Calculated properties

We ran HSE06 on a Sn–Al defect pair (SnSi–AlSi) in quartz (SiO₂) (P3₂21) (charge 0, spin 1/2, about C1 symmetry, nucleus: Si with 4 O at 1.60 to 1.62 Å, 4.62 Å from the atom with the most spin) (remark: HSE06, which gave the structure, may spread the hole too far; the isotropic part lacks core polarization) and found that its isotropic ²⁹Si hyperfine parameter A_iso is 0.66 MHz and its axial component b of the ²⁹Si hyperfine tensor (A∥ = a + 2b) is -0.11 MHz. When K substituting for Li (KLi) in ferroelectric LiNbO₃ (R3c) is calculated with r2SCAN with HSE06 band edges (remark: the carriers may be the host's own; a charge may not be stable), the zero-phonon line for electron capture in charge state +4 is 3.35 eV and the relaxation energy for electron capture in charge state +4 is 2.45 eV. When a Ca–B defect pair (CaAl–BAl) in wurtzite AlN (P6₃mc) (charge +1, spin 1, about C1 symmetry, nucleus: N with 3 Al at 1.90 to 1.92 Å and 1 Ca at 2.25 Å, 3.15 Å from the atom with the most spin) is calculated with DD-PBE0 on HSE06 geometries, the isotropic hyperfine parameter A_iso of ¹⁴N is 10.7 MHz, the axial part b of the ¹⁴N hyperfine interaction (A∥ = a_iso + 2b) is 17.6 MHz, the quadrupolar coupling constant CQ for nitrogen-14 is 5.16 MHz and the local spin population from Voronoi analysis is 0.741 electrons. We ran HSE06 on As substituting for Ga (AsGa) in ordered Ga₀.₅Al₀.₅Sb (P-4m2) (chemically ordered alloy) and found that its q_min (lowest stable charge state) is 0.00 e. When the reaction O-H* + SiBr4 → O-SiBr3* + HBr (first ligand exchange) on hydroxylated monoclinic HfO2(-111), with 2.3 terminal OH and 2.3 bridging OH per nm² (1.31 nm² cell) is calculated with r2SCAN+rVV10, the vibrational zero-point contribution to the energy barrier from the adsorbed state is -0.03 eV, the zero-point energy correction to the transition-state energy relative to the separated reactants is 0.00 eV and the vibrational zero-point contribution to the adsorption energy ΔE_ads in the pre-reaction complex is 0.03 eV. We ran ωB97M-V/SMD//B3LYP-D4 on Si–Ge bond cleavage in SiH₂(GeH₃)-GeH₃ (a cluster model of SiGe) by HF together with H₃O⁺ in aqueous solution (extra explicit H2O: 3, etchant: 1 mol/L, preassociated, mechanism: associative) (remark: this method missed its lab check; the change with temperature is unreliable; ωB97M-V's barriers for Ge and SiGe are far above those from measured etch rates) and found that its maximum Gibbs energy rise from the reactants or any minimum to a later transition state at 80 °C is 138.5 kJ/mol and its log10(k_Eyring/s⁻¹) per bond at 80 °C with 1 mol/L pre-associated etchant is -7.6. When cerium-doped HfO₂ in the polar Pca2_1 phase, Ce on 12.5% of cation sites ((111) film, in-plane biaxial strain -2%, a single quasi-random Hf₂₈Ce₄O₆₄ configuration, best (lowest) unconstrained path found for reversing P in 32 f.u.) is calculated with LDA (remark: not checked against measurements; the saddle is unconfirmed), the polarisation switching barrier is 20.0 meV per formula unit. When Ce substituting for Sc (CeSc) in cubic Sc₂O₃ (8a site, CN = 6 (O), d_avg = 2.12 Å) is calculated with G0W0 from r2SCAN + r2SCAN relaxation energies (remark: less sure for a partly filled d or f shell; the host's gap may be too narrow; not converged with the cell's size; not checked against measurements), the E(+/0) - E_VBM is 3.58 eV. We ran HSE06 on Cr substituting for Hf (CrHf) in ordered Hf₀.₅Zr₀.₅O₂ (Pc) (polar orthorhombic phase, Hf and Zr in alternate (001) planes, charge -2, spin 2, about C1 symmetry, nucleus: O with 2 Zr at 1.95 to 2.05 Å and 1 Cr at 2.28 Å, 2.28 Å from the atom with the most spin) and found that its isotropic part of the ¹⁷O hyperfine tensor is -10.5 MHz, its anisotropic ¹⁷O hyperfine coupling constant b (A∥ = a + 2b) is -1.19 MHz, its ¹⁷O NQCC is 1.02 MHz, its EFG asymmetry parameter η is 0.81, its local spin population from Voronoi analysis is 0.050 electrons and its s contribution to the site's PAW-sphere spin magnetisation is 0.004 electrons. We ran r2SCAN on Mo substituting for Al at the coincidence interface of NiAl(110) with bcc Ta(110) (solute coverage 1 atom per 0.70 nm², 2:3 coincidence cell, 0° rotation, Ta strained 0.1% and 0.1%) (remark: not checked against measurements; an idealized interface, with no sites tried inside the Ta; the conductor would break within itself first) and found that its fracture-surface segregation energy of a substitutional solute relative to bulk NiAl, solute on the NiAl side (negative if bound) is -0.35 eV. We ran r2SCAN on Ge on Si's site near the interface of pseudomorphic Si0.75Ge0.25 on Si(001) (Si side of interface 1, 3.4 Å in, site bound to 4 Si) (remark: one site in one model; shallow levels aren't counted) and found that its defect charge q stable over the whole Si₀.₇₅Ge₀.₂₅ bandgap is 0.00 e. When vacancy-assisted Pd migration in RuSi (Pm-3m) (substitutional on the Ru site, paired with a Ru vacancy, chemical potentials limited by the elemental phases or spontaneous vacancy formation, competing compounds neglected) is calculated with PBEsol on r2SCAN geometries (remark: the same calculation in r2SCAN missed its lab check; may not be converged with the cell's size; an upper bound; diffusion in real samples may be far faster), the activation energy of diffusion with equilibrium vacancies, Ru-rich is 5.05 eV and the activation energy of diffusion with equilibrium vacancies, Si-rich is 4.13 eV. We ran optB88-vdW//rev-vdW-DF2 on Mo(NH₂)Br₃* + H* → Mo(NH₂)Br₂* + HBr* on the Mo/N-terminated β-Mo₂N(001) surface (remark: the same calculation in rev-vdW-DF2 missed its lab check; the path's real top is probably higher; only an estimate, as no saddle converged) and found that its E_act vs. separately adsorbed reactants is 2.41 eV. We ran HSE06 on Ni substituting for Hf (NiHf) in HfSiO₄ (I4₁/amd) (ground-state structure at each charge state q) (remark: not checked against measurements) and found that its acceptor ionization energy (0/-) is 1.05 eV, its pressure coefficient of ε(0/-1) − EV is -33 meV/GPa and its pressure dependence of the (0/-1) level depth below EC, d(EC − ET)/dP is 57 meV/GPa. When a shorted capacitor of wurtzite Al0.86B0.14N (0001) between N-ended TaN(111) electrodes (8 cation planes thick, ordered alloy with zigzag chains of the rarer cation, rock-salt TaN strained to fit the film, single domain, planes counted from the interface that the polarization points away from) is calculated with r2SCAN+rVV10 (remark: not checked against measurements; an electrode reconstructed; an interface reacted), the N(EF) in cation plane 1 is 0.00037 per eV per cation, the N(EF) in cation plane 2 is 3.9e-05 per eV per cation, the N(EF) in cation plane 3 is 4.8e-06 per eV per cation, the N(EF) in cation plane 4 is 3.1e-06 per eV per cation, the N(EF) in cation plane 5 is 1.8e-05 per eV per cation and the N(EF) in cation plane 6 is 0.00013 per eV per cation. When gaseous ScH(OiPr)2 (name: hydridodiisopropoxoscandium) is calculated with binary-encounter-Bethe (BEB) theory on G0W0 levels//ωB97X-D3(BJ) (remark: not checked against measurements), the total electron-impact ionization cross section at 70 eV is 25.3 Å², the total electron-impact ionization cross section at 100 eV is 24.8 Å², the total electron-impact ionization cross section at 200 eV is 19.9 Å², the total electron-impact ionization cross section at 500 eV is 11.8 Å² and the total electron-impact ionization cross section at 1000 eV is 7.17 Å². When an In atom (bonded to 5 O; 3.88 Å from the defect) at an O vacancy holding two H (charge 0; as two H on metals; the missing O was bonded to 3 Ga; nearest metals Ga at 2.0 Å, Ga at 2.1 Å, Ga at 2.5 Å, Ga at 3.4 Å and In at 3.5 Å) in amorphous oxide of In and Ga in the atomic ratio 1:5 is calculated with HSE06 on r2SCAN geometries (remark: such values missed their lab check, which had only other elements; a learned potential made the glass), the ¹¹⁵In quadrupolar coupling constant C_Q is -314 MHz. We ran LAK on r2SCAN geometries on an O atom (bonded to 1 Ga and 2 Zn at 1.86 to 1.89 Å) in amorphous phase of In-Ga-Zn-O with 1:3:6 cation stoichiometry (defect-free quenched configuration #8) (remark: such values missed their lab check; a learned potential made the glass) and found that its ¹⁷O quadrupole coupling C_Q (eQV_zz/h) is 4.68 MHz. When dissolved Ag in MoP (P-6m2) (rich limits set by the pure elements or spontaneous vacancies, ignoring other compounds) is calculated with RPBE on r2SCAN geometries (remark: not checked against measurements), the equilibrium interstitial diffusion activation energy Q in the Mo-rich limit, measured from its lowest-energy site is 5.47 eV and the equilibrium interstitial diffusion activation energy Q in the P-rich limit, measured from its lowest-energy site is 6.14 eV. We ran r2SCAN on HSE06 geometries on a Zn–Si defect pair (ZnGa–SiGa) in beta-Ga₂O₃ (charge +1, spin 1/2, on the Ga site with 4 O at a mean 1.84 Å and the Ga site with 4 O at a mean 1.84 Å, about C1 symmetry, nucleus: Ga with 6 O at 1.93 to 2.07 Å, 2.03 Å from the atom with the most spin) and found that its nuclear quadrupole coupling constant (NQCC) of gallium-69 is 11.0 MHz and its local spin population from Voronoi analysis is -0.006 electrons. When rock salt AlN with Mg on 6.25% of the cation sites and Mo on 2.08% of the cation sites (stress-free, one quasi-random Al44Mg3MoN48 cell) is calculated with LDA (remark: not checked against measurements), the a-axis length is 4.035 Å. We ran HSE06 on r2SCAN geometries on AlN (P63mc) at a doping level of 1.3×10²¹ cm⁻³ (2.78% substitution of Al by Sn) (periodic charge-neutral doping, pristine r2SCAN lattice constants, SOC not included) (remark: not checked against measurements) and found that its computed center of gravity of the majority-spin in-gap impurity band relative to the valence-band maximum is 3.95 eV, its computed lower edge of the majority-spin in-gap impurity band relative to the VBM is 3.76 eV, its computed highest energy of the dopant-induced gap band in the majority spin channel with respect to the VBM is 4.01 eV, its occupied fraction of the impurity-derived majority-spin gap states is 100 %, its degree of localisation on Sn of the majority-spin impurity band in the gap is 33 % and its percentage of the dopant-induced majority-spin band in the gap residing on the atoms next to tin is 52 %. When P atom adsorption on the (111) surface of Cu (Fm-3m) (surface: vicinal (332) (unreconstructed), step: B (close-packed, triangular microfacet), terrace width: 11.7 Å, coverage: 1 P/7.6 Å of step, site: mid-terrace fcc hollow, coordination: 3 Cu_terrace) is calculated with PBEsol, the vertical distance above the unrelaxed terrace plane is 1.55 Å and the shortest phosphorus-copper distance is 2.19 Å. When Ni on Zn's site in Zn2SnO4 (P4122) (on the 4a site with 6 O neighbours at a mean 2.13 Å) is calculated with r2SCAN with HSE06 band edges (remark: less sure for a partly filled d or f shell; the host's gap may be too narrow; this method missed its lab check), the E(2+/+) - E_VBM is 0.97 eV, the E_CBM - E(2+/+) is 2.30 eV, the E(+/0) - E_VBM is 1.45 eV and the donor ionization energy (+/0) is 1.82 eV.